potassium chloride KCl, film, in (110) orientation,, about 8 Å thick, with Rb for the outermost K | PBE | ionization potential (IP) 5.29 eV
ordered Ga0.5Al0.5P (100) (Pmn2_1), 7.7 Å film | PBE | ionization potential (IP) 5.64 eV